Calculated properties

r2SCAN+rVV10 run on one-monolayer-thick SnS nanosheet adopting the SnS structure type, uniform polarization reversal at fixed lattice, s is the path length over all atoms (remark: not checked against measurements) finished: E(s = 0.14 Å) − E(s = 0) = 20.5 meV per 4-atom cell, E(s = 0.3 Å) − E(s = 0) = 75.1 meV per 4-atom cell, E(s = 0.46 Å) − E(s = 0) = 95.3 meV per 4-atom cell, E(s = 0.59 Å) − E(s = 0) = 85.5 meV per 4-atom cell, E(s = 0.75 Å) − E(s = 0) = 73.6 meV per 4-atom cell